Computed values

According to WC, the calcium palladium nickel phosphide CaPdNiP2 (I-4m2) has a formation energy per atom of -0.90 eV per atom.

At the RPA@r2SCAN level, the rhodium silicide RhSi2 (Fm-3m) shows a formation energy per atom of -0.40 eV per atom.

According to HSE, Ta2TiW3 (Cmmm) has a formation energy per atom of -0.01 eV per atom.

According to GAM, the Hf-Ta-Ag compound HfTaAg (P4/nmm) has a formation energy per atom of 0.06 eV per atom.

According to r²SCAN, the strontium nickel copper silicide SrNiCuSi (P63mc) has a formation energy per atom of -0.41 eV per atom.

At the BLYP level, the barium titanium tin oxide Ba3Ti2SnO9 (P-3m1) (remark: doubtful: it includes the strain energy of another functional's geometry) shows a formation energy per atom of -3.01 eV per atom.

At the r²SCAN level, the Sc-Pd-Ga compound ScPd2Ga (P4/mmm) shows a formation energy per atom of -0.79 eV per atom.

According to r2SCAN+rVV10, PbGeSi (C2/m) has a formation energy per atom of 0.24 eV per atom.

According to r2SCAN+D3(BJ), In5GaAsPSb4 (Cm) has a formation energy per atom of -0.23 eV per atom.

At the r2SCAN+rVV10 level, CoAsS4 (C2/m) shows a formation energy per atom of -0.36 eV per atom.

According to MACE-MPA-0 (machine-learned potential), LaY2Tl3S3TeSe2 (Cm) has a formation energy per atom of -1.41 eV per atom.

At the LDA level, Sc3Pt2Zn (P4/mmm) shows a formation energy per atom of -0.98 eV per atom.